- Al<sub>2</sub>Cu in I4/mcm, #140, C16 structure, in shear on (110) along [001], other stresses relaxed: DFT-r2SCAN (remark: the structure may change to another form before the highest stress; past the first instability in r2SCAN) frequency of the softest non-translational phonon mode in a small supercell under 31.5% shear strain (negative values denote imaginary modes) -2.68 THz
- O vacancy near the interface of amorphous HfO<sub>2</sub> on monolayer MoS<sub>2</sub>, 2.2 Å into the amorphous HfO2 from interface 2, at a site bonded to 3 Hf: TASK (remark: one site in one model; shallow levels aren't counted; a lower structure may be missing) stable net charge for a Fermi energy anywhere between the band edges of the MoS<sub>2</sub> monolayer 2 e
- x = 1.5 composition of a-SiOₓ modeled by Si<sub>44</sub>O<sub>66</sub>, reaction Si-O + HCl → Si-Cl + H-O of one molecule with one Si-O bond, at one 1.66 Å bond picked for a low transition state, with the attacked Si bonded to 2 O and 2 Si, and the leaving O to 2 Si at an angle of 145° to the bond: r2SCAN+rVV10 (remark: not checked against measurements; the glass is a bond-switching model) E(pre-reaction complex) − E(empty glass) − E(free molecule) -0.43 eV
- non-crystalline Ga-Zn oxide of metal composition Ga:Zn = 1:1, Zn atom (bonded to 4 O; 3.81 Å from the defect) at an O vacancy holding one H (charge -1; as H on metal; the missing O was bonded to 1 Ga and 2 Zn; nearest metals Zn at 1.5 Å, Zn at 2.1 Å, Ga at 2.7 Å, Ga at 2.9 Å and Ga at 3.4 Å): DFT-r2SCAN (remark: not checked against measurements; a learned potential made the glass; metals trap two of the electrons; without the cell's charged background, about 0.2 eV higher per unit of positive charge; with the core hole its sign may differ) initial-state ΔBE(Zn 1s) vs. the Zn mean in the defect-free film -0.01 eV, ΔE<sub>B</sub>(Zn 1s, initial state) with respect to the same site in the defect-free cell -0.04 eV
- aqueous-phase reaction of [In(H<sub>2</sub>PO<sub>4</sub>)<sub>2</sub>(H<sub>2</sub>O)<sub>4</sub>]⁺ with H<sub>2</sub>PO<sub>4</sub>⁻ giving [In(H<sub>2</sub>PO<sub>4</sub>)<sub>3</sub>(H<sub>2</sub>O)<sub>3</sub>] + H<sub>2</sub>O, ligand, in any protonation state: phosphate: r2SCAN-D4/SMD//B3LYP-D4 with 12 explicit outer waters (remark: the same calculation in ωB97M-V/SMD missed its lab check; the method's mean absolute error on like measurements is 2.9 log units) log10 K<sub>assoc</sub> at T = 25 °C -1.2
- O_i in a-InGaZnO<sub>4</sub>, at a site where it rests at charge 0 as a peroxide ion, with O bonded to Ga at 1.87 Å, Zn at 2.24 Å, and O bonded to Zn at 2.02 Å, Zn at 2.17 Å, In at 2.31 Å: HISS (remark: a learned potential made the glass; not checked against measurements, and a related check on crystals missed; a single hole may be bound too weakly; one site in one model; includes a lasting rearrangement of the glass) acceptor level (0/-) below E<sub>c</sub> 0.95 eV, acceptor level (0/-) above E<sub>v</sub> 2.60 eV
- zinc-blende GaP in F-43m, #216, B in an interstitial position, charge +1, no free-carrier scattering: HSE06 (partly with r2SCAN force constants) + T-matrix and Boltzmann transport (remark: the same calculation in r2SCAN missed its lab check on dopants that give free carriers; the defect's scattering is probably a little low; from a small supercell, whose images affect the defect strongly) defect concentration n<sub>d</sub> that lowers κ<sub>L</sub> by 10% at 300 K 8.2e+17 cm^-3, defect concentration n<sub>d</sub> that lowers κ<sub>L</sub> by 50% at 300 K 1.6e+19 cm^-3
- ZrC in Fm-3m, #225, vacancy-mediated Ti diffusion, on Zr's site, paired with a vacancy of Zr: PBEsol on r2SCAN geometries (remark: the same calculation in r2SCAN missed its lab check; a lower path may be missing) extrinsic diffusion activation energy (fixed vacancy concentration) 4.64 eV
- V2N in P-31m, F migration by the interstitial mechanism, in the fastest direction, within the (001) plane, under 1 bar each of HF and H2, as if the solution stayed dilute and no compound formed: r2SCAN + harmonic transition-state theory (remark: not checked against measurements; reaching this path from the most stable site may cost more) log₁₀ of the permeability Φ (atoms m⁻¹ s⁻¹) at 100 °C -20.7, log₁₀ of the permeability Φ (atoms m⁻¹ s⁻¹) at 400 °C -3.9, log₁₀ of the permeability Φ (atoms m⁻¹ s⁻¹) at 800 °C 4.0
- SiHCl3 adsorbed on Si-terminated MnP-type RhSi(011) (axes b < a < c) precovered with 3.8 PF3 per nm², 1.58 nm² cell: RPBE//rev-vdW-DF2 (remark: the same calculation in rev-vdW-DF2 missed its lab check on clean surfaces; it binds differently on the clean surface) adsorption energy difference from the bare surface (positive if weaker) 0.07 eV
- the reaction SiH3Cl* → SiH3* + Cl* on Si-terminated CoSi2(111) precovered with 4.0 (Cp) per nm², 1.49 nm² cell: harmonic transition-state theory on RPBE//rev-vdW-DF2 (remark: the layer has a lower arrangement that the search missed; a structure isn't fully relaxed; a lower path, on which other bonds change too, may exist; the barrier may be too low, as DFT didn't follow the whole path; the reactant is unbound in this method, so this means little) 200 °C forward rate constant, log10(k/s⁻¹) -7.9, 300 °C forward rate constant, log10(k/s⁻¹) -4.1, 400 °C forward rate constant, log10(k/s⁻¹) -1.5
- β-Ga<sub>2</sub>O<sub>3</sub> in C2/m, #12, Li in an interstitial position next to Fe replacing Ga, in its lowest form at each charge: DD-r2SCAN (remark: not checked against measurements) donor level (+/0) above E<sub>v</sub> 3.95 eV, rate of change with pressure of E<sub>T</sub> − E<sub>V</sub> for the (+1/0) level 13 meV/GPa, d(E<sub>C</sub> − E<sub>T</sub>)/dp, +1/0 level 32 meV/GPa